DFT results

* the reaction MoOBr2* → MoOBr* + Br* on Si-terminated Mo3Si(110) precovered with 11.8 O per nm², 1.35 nm² cell: rev-vdW-DF2 (remark: the layer has a lower arrangement that the search missed; the saddle has no imaginary mode on a rigid slab; the surface itself rearranges; the layer rearranges into a higher form than its reference, and a lower one may exist) molybdenum-bromine distance in the activated complex (bond being broken) 3.27 Å, q_Bader(ads) at the TS -1.46 e, zero-point vibrational energy correction to the forward reaction barrier -0.01 eV